Relaxed structures from a DFT study of O on N's site at the perfect basal screw dislocation in AlN (P63mc)

They can include metastable forms and reference structures, such as a clean host or a free molecule. Learned potentials proposed many of the starting structures, and made any amorphous part.

The defect in the dipole's cell (Al288N287O, charge +1), relaxed in r2SCAN:
576
Lattice="16.2484 -14.9327 1.5532 16.1962 14.9327 -1.5536 0 0 12.4276" pbc="T T T"
N 22.732 7.177 -0.646
Al 10.132 7.77 -0.605
Al 20.937 7.774 -0.475
N 20.941 9.669 -0.454
Al 11.949 10.229 -0.453
N 20.948 4.693 -0.368
Al 11.944 5.286 -0.386
N 11.927 7.186 -0.44
N 17.335 7.178 -0.366
Al 15.54 7.764 -0.36
N 15.541 9.66 -0.363
Al 17.335 10.253 -0.357
N 15.547 4.688 -0.28
Al 17.338 5.283 -0.291
N 17.328 12.149 -0.289
Al 15.538 12.735 -0.267
N 11.929 2.197 -0.163
Al 20.94 2.796 -0.22
N 17.328 2.197 -0.119
Al 15.537 2.791 -0.131
N 15.562 -0.294 0.12
Al 17.347 0.3 0.094
N 20.967 -0.299 0.178
Al 11.959 0.294 0.161
N 3.77 2.203 0.182
Al 29.055 2.797 0.193
N 17.351 -2.783 0.288
Al 15.557 -2.192 0.267
Al 22.74 0.315 0.252
N 11.962 -2.793 0.361
Al 20.944 -2.2 0.382
N 10.2 -0.301 0.354
Al 10.177 -2.186 0.507
O 25.421 2.448 0.489
Al 7.441 2.794 0.515
N 10.162 -5.265 0.633
Al 22.745 -4.692 0.627
N 22.736 -2.792 0.592
N 7.439 4.692 0.578
Al 25.447 5.288 0.634
N 26.384 -5.246 0.918
Al 6.537 -4.665 0.937
Al 9.225 5.276 0.95
N 9.216 7.181 0.932
Al 23.644 7.776 0.884
N 6.524 -2.767 0.964
N 23.657 4.71 0.998
Al 26.436 -2.234 1.09
N 26.396 -0.307 1.125
Al 23.644 2.836 1.105
N 20.031 7.183 1.094
Al 12.843 7.761 1.122
N 12.846 9.654 1.107
Al 20.03 10.258 1.116
N 28.202 -2.807 1.194
Al 4.734 -2.194 1.174
N 9.178 2.194 1.235
N 12.852 4.691 1.193
Al 20.03 5.29 1.183
N 14.637 7.176 1.193
Al 18.234 7.77 1.179
N 18.236 9.665 1.188
Al 14.641 10.245 1.191
Al 6.481 0.33 1.305
N 18.241 4.694 1.27
Al 14.645 5.279 1.257
N 14.638 12.143 1.271
Al 18.23 12.74 1.273
N 4.719 -0.297 1.374
N 31.775 -0.299 1.43
Al 28.169 0.292 1.368
N 14.631 2.198 1.438
N 20.016 2.199 1.369
Al 12.843 2.795 1.376
Al 18.227 2.796 1.409
Al 1.118 0.3 1.458
N 14.637 -12.743 1.674
Al 18.237 -12.136 1.698
N 12.875 -0.298 1.73
N 18.258 -0.295 1.671
Al 14.654 0.297 1.655
Al 20.039 0.308 1.681
N 28.119 2.193 1.726
N 18.251 -10.237 1.842
N 14.659 -2.785 1.837
Al 18.249 -2.194 1.834
Al 4.679 2.807 1.778
N 12.865 -10.246 1.932
Al 14.661 -9.65 1.859
Al 20.043 -9.643 1.927
N 14.652 -7.756 1.92
Al 18.248 -7.165 1.931
N 18.252 -5.269 1.92
Al 14.657 -4.68 1.919
N 20.042 -2.786 1.932
Al 12.867 -2.193 1.886
N 23.727 -0.296 1.939
Al 9.222 0.279 1.9
N 6.435 2.183 1.936
N 20.044 -7.749 2.014
Al 12.861 -7.159 1.994
N 12.864 -5.27 2.005
Al 20.045 -4.685 1.992
Al 26.396 2.875 1.991
N 9.238 -2.771 2.106
Al 6.502 5.268 2.121
N 9.242 -7.752 2.185
Al 23.666 -7.175 2.232
N 23.675 -5.269 2.197
Al 9.249 -4.669 2.202
Al 23.671 -2.199 2.153
N 26.383 4.732 2.156
N 7.455 -5.258 2.466
Al 25.466 -4.692 2.47
Al 7.456 -2.181 2.506
N 22.728 7.187 2.465
Al 10.135 7.757 2.505
N 25.458 -2.785 2.555
N 10.158 4.688 2.55
Al 22.723 5.298 2.559
Al 20.933 7.777 2.632
N 3.824 -2.78 2.727
N 7.501 -0.286 2.714
Al 25.439 0.274 2.728
N 22.665 2.182 2.733
N 20.935 4.707 2.741
Al 11.946 5.281 2.72
N 11.932 7.178 2.666
N 17.334 7.179 2.74
Al 15.539 7.765 2.746
N 15.541 9.66 2.743
N 20.939 9.672 2.652
Al 11.94 10.236 2.652
Al 17.335 10.253 2.75
Al 29.102 -2.2 2.778
Al 10.154 2.801 2.776
N 15.545 4.689 2.826
Al 17.336 5.284 2.815
N 17.328 12.15 2.818
Al 15.538 12.736 2.841
N 29.082 -0.301 2.91
N 11.93 2.195 2.944
Al 20.902 2.811 2.889
N 2.023 -0.294 2.986
Al 3.806 0.312 2.975
Al 30.87 0.292 2.999
N 17.325 2.198 2.985
Al 15.534 2.791 2.975
N 17.335 -12.735 3.227
Al 15.55 -12.142 3.243
N 15.562 -0.294 3.226
Al 17.346 0.3 3.199
N 20.948 -0.304 3.285
Al 11.959 0.293 3.267
N 3.769 2.202 3.289
Al 29.06 2.795 3.299
N 15.557 -10.246 3.396
Al 17.35 -9.648 3.403
N 17.349 -2.783 3.394
Al 15.557 -2.192 3.373
Al 22.705 0.32 3.357
N 25.39 2.194 3.443
N 20.952 -10.227 3.48
Al 11.978 -9.625 3.516
N 17.347 -7.753 3.477
Al 15.554 -7.164 3.474
N 15.556 -5.27 3.474
Al 17.349 -4.68 3.465
N 11.963 -2.793 3.468
Al 20.949 -2.204 3.485
N 10.2 -0.302 3.461
N 11.957 -7.74 3.559
Al 20.954 -7.17 3.584
N 20.96 -5.27 3.56
Al 11.959 -4.683 3.567
Al 10.177 -2.187 3.614
Al 7.441 2.791 3.622
Al 10.158 -7.158 3.723
N 10.162 -5.263 3.74
Al 22.751 -4.682 3.725
N 22.743 -2.779 3.689
N 7.438 4.687 3.685
Al 25.442 5.302 3.747
N 22.749 -7.763 3.757
N 26.389 -5.275 4.029
Al 6.536 -4.663 4.044
N 9.213 7.171 4.041
Al 23.641 7.783 3.994
N 6.524 -2.766 4.071
N 23.66 4.694 4.095
Al 9.224 5.27 4.057
Al 26.402 -2.202 4.151
Al 23.652 2.801 4.163
N 20.027 7.188 4.203
Al 12.844 7.76 4.226
N 12.846 9.654 4.21
Al 20.03 10.258 4.223
N 28.186 -2.8 4.296
Al 4.733 -2.194 4.281
N 26.417 -0.312 4.266
N 9.178 2.194 4.343
N 12.852 4.688 4.3
Al 20.023 5.297 4.293
N 14.638 7.175 4.299
Al 18.232 7.772 4.286
N 18.235 9.666 4.295
Al 14.64 10.245 4.297
Al 6.48 0.329 4.413
N 18.235 4.695 4.377
Al 14.644 5.279 4.364
N 14.637 12.141 4.376
Al 18.231 12.74 4.38
N 4.718 -0.297 4.481
N 31.774 -0.298 4.535
Al 28.177 0.286 4.489
N 14.631 2.197 4.545
N 19.999 2.198 4.478
Al 12.842 2.793 4.483
Al 18.217 2.798 4.517
Al 1.118 0.3 4.565
N 14.642 -12.741 4.778
Al 18.237 -12.136 4.805
N 12.875 -0.297 4.837
N 18.25 -0.297 4.779
Al 14.653 0.297 4.761
Al 20.028 0.307 4.789
N 28.136 2.188 4.833
N 18.25 -10.238 4.949
N 14.658 -2.785 4.943
Al 18.249 -2.196 4.939
Al 4.679 2.807 4.885
N 12.87 -10.246 5.037
Al 14.664 -9.65 4.967
Al 20.043 -9.643 5.034
N 14.654 -7.756 5.028
Al 18.248 -7.165 5.038
N 18.252 -5.269 5.027
Al 14.657 -4.679 5.027
N 20.041 -2.788 5.036
Al 12.866 -2.193 4.993
N 23.723 -0.298 5.044
Al 9.222 0.279 5.007
N 6.435 2.182 5.044
Al 26.368 2.804 5.029
N 20.043 -7.749 5.12
Al 12.863 -7.158 5.107
N 12.864 -5.269 5.115
Al 20.046 -4.686 5.096
N 9.239 -2.77 5.214
N 26.372 4.685 5.243
Al 6.501 5.267 5.227
N 9.237 -7.742 5.297
Al 23.666 -7.177 5.335
N 23.676 -5.272 5.298
Al 9.249 -4.668 5.31
Al 23.673 -2.198 5.252
N 7.454 -5.252 5.575
Al 25.469 -4.692 5.564
N 25.456 -2.787 5.647
Al 7.456 -2.181 5.614
N 22.728 7.179 5.57
Al 10.136 7.752 5.607
N 10.158 4.688 5.659
Al 22.724 5.284 5.657
Al 20.934 7.775 5.74
N 3.825 -2.78 5.834
N 7.502 -0.287 5.821
Al 25.442 0.263 5.838
N 22.657 2.174 5.826
N 20.933 4.705 5.845
Al 11.947 5.279 5.826
N 11.933 7.175 5.771
N 17.334 7.179 5.848
N 15.541 9.659 5.848
N 20.94 9.671 5.76
Al 11.94 10.231 5.755
Al 29.095 -2.205 5.879
Al 10.154 2.801 5.885
N 15.544 4.688 5.934
Al 17.334 5.285 5.923
Al 15.539 7.764 5.852
Al 17.335 10.253 5.856
N 17.33 12.149 5.925
Al 15.541 12.735 5.944
N 29.093 -0.308 6.025
Al 20.9 2.809 5.989
N 2.024 -0.294 6.093
Al 3.806 0.312 6.082
Al 30.873 0.291 6.109
N 11.93 2.196 6.052
N 17.321 2.197 6.095
Al 15.532 2.791 6.083
N 17.335 -12.735 6.335
N 15.559 -0.295 6.334
Al 17.342 0.299 6.307
Al 15.549 -12.143 6.352
N 20.944 -0.307 6.39
Al 11.96 0.294 6.375
Al 22.7 0.319 6.45
N 3.769 2.203 6.397
Al 29.053 2.789 6.406
N 15.558 -10.247 6.504
Al 17.35 -9.649 6.511
N 17.348 -2.785 6.5
Al 15.555 -2.192 6.481
N 20.952 -10.228 6.587
Al 11.966 -9.646 6.619
N 17.347 -7.754 6.584
Al 15.554 -7.165 6.582
N 15.556 -5.271 6.581
Al 17.349 -4.681 6.572
N 11.963 -2.792 6.576
Al 20.947 -2.207 6.587
N 10.2 -0.301 6.569
N 25.392 2.177 6.567
N 11.951 -7.753 6.665
Al 20.953 -7.172 6.69
N 20.958 -5.273 6.666
Al 11.959 -4.682 6.676
Al 10.177 -2.186 6.722
Al 7.442 2.794 6.731
Al 10.157 -7.157 6.832
N 10.162 -5.263 6.849
Al 22.75 -4.686 6.823
N 22.74 -2.784 6.789
N 7.439 4.693 6.794
Al 25.443 5.278 6.842
N 22.748 -7.765 6.863
N 26.39 -5.282 7.13
Al 23.643 7.774 7.098
Al 6.536 -4.662 7.153
N 6.524 -2.765 7.18
Al 26.4 -2.214 7.232
Al 23.654 2.794 7.244
N 23.658 4.685 7.197
Al 9.227 5.274 7.166
N 9.217 7.18 7.151
N 20.028 7.186 7.311
Al 12.845 7.755 7.33
N 12.848 9.647 7.314
Al 20.03 10.257 7.331
N 28.186 -2.807 7.403
Al 4.733 -2.193 7.388
N 26.422 -0.327 7.371
N 12.852 4.691 7.41
Al 20.025 5.294 7.399
N 14.639 7.174 7.407
Al 18.233 7.771 7.393
N 18.236 9.665 7.402
Al 14.644 10.241 7.402
Al 6.481 0.33 7.519
N 9.178 2.195 7.451
N 18.237 4.694 7.484
Al 14.646 5.278 7.473
N 14.644 12.137 7.481
Al 18.231 12.74 7.487
N 4.719 -0.296 7.588
N 31.78 -0.299 7.643
Al 28.18 0.276 7.596
N 20.001 2.196 7.585
Al 12.843 2.795 7.592
Al 18.218 2.796 7.625
Al 1.12 0.3 7.672
N 14.632 2.198 7.655
N 14.642 -12.742 7.888
Al 18.236 -12.136 7.913
N 12.875 -0.297 7.945
N 18.248 -0.298 7.886
Al 14.654 0.297 7.87
Al 20.026 0.305 7.893
N 28.134 2.178 7.948
Al 18.246 -2.197 8.045
Al 4.68 2.809 7.992
N 12.865 -10.251 8.145
N 18.25 -10.238 8.057
Al 14.659 -9.654 8.074
Al 20.042 -9.644 8.14
N 14.652 -7.759 8.135
Al 18.247 -7.166 8.145
N 18.25 -5.271 8.134
Al 14.656 -4.682 8.134
N 14.658 -2.787 8.052
N 20.036 -2.792 8.138
Al 12.866 -2.193 8.101
N 23.724 -0.312 8.147
Al 9.223 0.281 8.115
Al 26.367 2.796 8.138
N 20.043 -7.75 8.227
Al 12.859 -7.166 8.212
N 12.863 -5.275 8.221
Al 20.043 -4.69 8.201
N 6.435 2.184 8.151
N 9.238 -2.771 8.321
Al 23.669 -2.211 8.346
Al 6.503 5.273 8.337
N 9.24 -7.759 8.4
Al 23.665 -7.182 8.438
N 23.671 -5.281 8.4
Al 9.248 -4.669 8.417
N 26.369 4.675 8.351
N 7.455 -5.259 8.681
Al 25.463 -4.709 8.657
N 25.449 -2.813 8.73
Al 7.456 -2.18 8.721
N 22.731 7.174 8.676
Al 10.133 7.769 8.72
N 10.158 4.691 8.767
Al 22.728 5.279 8.76
Al 20.936 7.772 8.847
N 3.825 -2.78 8.942
N 7.502 -0.286 8.928
Al 25.442 0.25 8.915
N 22.662 2.163 8.932
Al 11.945 5.285 8.934
N 11.929 7.186 8.88
N 20.941 9.669 8.867
Al 11.956 10.217 8.863
Al 29.108 -2.211 8.978
Al 10.154 2.803 8.992
N 15.547 4.688 9.042
N 20.937 4.7 8.951
Al 17.338 5.283 9.032
N 17.335 7.178 8.956
Al 15.541 7.763 8.96
N 15.541 9.658 8.957
Al 17.336 10.252 8.964
N 17.33 12.148 9.032
N 29.103 -0.314 9.131
Al 20.906 2.805 9.093
Al 15.54 12.734 9.052
N 2.024 -0.294 9.201
Al 3.806 0.313 9.19
Al 30.878 0.29 9.215
N 11.93 2.197 9.159
N 17.329 2.197 9.206
Al 15.537 2.791 9.192
N 17.334 -12.735 9.443
N 15.561 -0.294 9.442
Al 17.346 0.299 9.416
Al 15.546 -12.143 9.459
N 20.942 -0.314 9.493
Al 11.959 0.295 9.482
Al 22.696 0.308 9.541
N 3.77 2.204 9.503
Al 29.048 2.784 9.516
N 15.555 -10.248 9.612
Al 17.348 -9.65 9.618
N 17.35 -2.784 9.609
Al 15.556 -2.193 9.588
N 20.954 -10.224 9.695
Al 11.963 -9.653 9.726
N 17.346 -7.755 9.691
Al 15.552 -7.167 9.689
N 15.556 -5.272 9.689
Al 17.349 -4.681 9.679
N 11.962 -2.794 9.683
Al 20.936 -2.212 9.688
N 10.2 -0.301 9.676
N 25.397 2.157 9.712
N 11.95 -7.759 9.773
Al 20.949 -7.174 9.798
N 20.953 -5.276 9.774
Al 11.958 -4.685 9.781
Al 10.177 -2.186 9.829
Al 7.442 2.794 9.837
Al 10.156 -7.164 9.937
Al 22.743 -4.701 9.921
N 22.725 -2.806 9.876
N 7.44 4.693 9.9
Al 25.445 5.273 9.949
N 22.751 -7.754 9.975
N 10.161 -5.268 9.955
N 26.384 -5.248 10.25
Al 23.645 7.772 10.203
Al 6.537 -4.665 10.258
N 6.524 -2.767 10.286
Al 26.437 -2.284 10.269
Al 23.656 2.789 10.344
N 23.66 4.681 10.303
Al 9.225 5.278 10.272
N 9.215 7.185 10.256
N 26.458 -0.402 10.391
N 20.031 7.182 10.418
Al 12.846 7.757 10.442
N 12.849 9.65 10.43
Al 20.031 10.257 10.437
N 28.209 -2.829 10.504
Al 4.734 -2.194 10.495
N 12.851 4.694 10.516
Al 20.032 5.289 10.507
N 14.639 7.174 10.515
Al 18.235 7.769 10.501
N 18.237 9.664 10.509
Al 14.645 10.242 10.511
Al 6.481 0.33 10.626
N 9.178 2.195 10.557
N 18.244 4.691 10.593
Al 14.646 5.278 10.579
N 14.64 12.139 10.59
Al 18.231 12.74 10.594
N 4.719 -0.297 10.695
Al 28.184 0.268 10.693
N 20.026 2.193 10.7
Al 12.843 2.797 10.698
Al 18.233 2.793 10.736
N 31.778 -0.3 10.752
Al 1.119 0.299 10.78
N 14.631 2.198 10.761
N 14.638 -12.743 10.998
Al 18.236 -12.136 11.02
N 18.257 -0.297 10.995
Al 14.654 0.298 10.977
Al 20.038 0.301 11.005
N 12.875 -0.297 11.051
N 28.12 2.165 11.066
Al 4.68 2.809 11.099
N 18.25 -10.238 11.164
Al 14.657 -9.655 11.181
Al 20.042 -9.643 11.248
N 14.65 -7.76 11.242
N 18.252 -5.269 11.241
Al 14.655 -4.682 11.241
N 14.658 -2.786 11.158
Al 12.866 -2.193 11.207
Al 18.249 -2.196 11.154
N 23.692 -0.367 11.242
Al 9.223 0.28 11.221
N 12.861 -10.257 11.255
N 20.042 -7.75 11.335
Al 12.858 -7.166 11.318
Al 18.247 -7.165 11.252
N 12.863 -5.275 11.327
Al 20.045 -4.686 11.312
N 20.045 -2.786 11.253
N 6.436 2.184 11.257
Al 26.364 2.781 11.259
N 9.238 -2.772 11.427
Al 23.596 -2.264 11.444
Al 6.503 5.274 11.441
N 9.241 -7.763 11.508
N 23.681 -5.242 11.516
Al 9.248 -4.67 11.522
N 26.367 4.665 11.461
Al 23.67 -7.164 11.55
N 7.456 -5.26 11.787
Al 25.47 -4.661 11.785
Al 7.456 -2.181 11.827
N 25.462 -2.671 11.86
Al 25.446 -0.327 11.912
N 10.157 4.691 11.871
Al 22.733 5.284 11.869
N 3.825 -2.781 12.048
N 7.502 -0.286 12.034
Al 29.102 -2.212 12.088
N 22.742 2.17 12.068
Al 10.153 2.803 12.098
N 29.087 -0.316 12.237
N 2.024 -0.295 12.308
Al 3.806 0.312 12.296
Al 30.871 0.289 12.322
N 17.335 -12.736 12.549
Al 15.548 -12.144 12.566
N 15.556 -10.247 12.718
Al 17.349 -9.649 12.725
N 20.954 -10.224 12.801
Al 11.96 -9.65 12.834
N 17.347 -7.754 12.798
Al 15.553 -7.165 12.794
N 15.557 -5.271 12.794
Al 17.349 -4.68 12.786
N 11.948 -7.757 12.88
Al 20.951 -7.172 12.905
N 20.957 -5.273 12.882
Al 11.959 -4.682 12.887
Al 10.156 -7.159 13.042
N 22.751 -7.753 13.076
